Simulation summary

tetragonal AuInNi2 (space group #123) by optPBE-vdW (remark: doubtful) -> density of states N(E) averaged over approximately EF ± 0.2 eV 0.347 states/eV per atom, average Fermi velocity 3.404 10⁵ m/s
Cu3Ti (space group Fm-3m) by MS2 -> density of states N(E) averaged over approximately EF ± 0.2 eV 0.702 states/eV per atom, average Fermi velocity 3.543 10⁵ m/s
orthorhombic Ir2MgTa (space group #47) by MS-B86bl -> density of states N(E) averaged over approximately EF ± 0.2 eV 0.443 states/eV per atom, average Fermi velocity 5.640 10⁵ m/s
hexagonal OSc3 (space group #182) by r²SCAN -> density of states N(E) averaged over approximately EF ± 0.2 eV 1.266 states/eV per atom
rhombohedral Al2AsIn2N3 (space group #160) by PBEsol+SOC -> density of states N(E) averaged over approximately EF ± 0.2 eV 0.158 states/eV per atom
tetragonal Cu2InRh (space group #123), uniaxial strain ε = +1.2% along [001] by GGA-PBEsol -> density of states N(E) averaged over approximately EF ± 0.2 eV 0.238 states/eV per atom, average Fermi velocity 6.761 10⁵ m/s, total energy per atom referenced to zero strain 0.843 meV atom⁻¹, tension-positive uniaxial stress 1.635 GPa
hexagonal AlTa2 (space group #194) by HSE06 -> density of states N(E) averaged over approximately EF ± 0.2 eV 0.443 states/eV per atom
Mg2Ta2Ti (space group I4/mmm) by WC -> density of states N(E) averaged over approximately EF ± 0.2 eV 0.937 states/eV per atom
orthorhombic HfTe (space group #62) by TPSS -> density of states N(E) averaged over approximately EF ± 0.2 eV 0.339 states/eV per atom
hexagonal Li5Pd (space group #189) by TPSS -> density of states N(E) averaged over approximately EF ± 0.2 eV 0.338 states/eV per atom
Ba2CaAu (space group P4/mmm) by r²SCAN -> density of states N(E) averaged over approximately EF ± 0.2 eV 1.044 states/eV per atom, average Fermi velocity 3.369 10⁵ m/s, directionally averaged bare plasma frequency 3.159 eV, intraband plasma frequency ωp (E ∥ ab) 3.222 eV, c-axis Drude plasma frequency 3.028 eV, orientation-averaged ρλ product 20.18 10⁻¹⁶ Ω m²
YTiInAl (space group P4mm), on the lattice of YScInAl by GGA-PBEsol -> density of states N(E) averaged over approximately EF ± 0.2 eV 0.841 states/eV per atom, average Fermi velocity 2.487 10⁵ m/s, spin polarization P close to the Fermi level 23.29 %, largest on-site spin moment 0.769 μB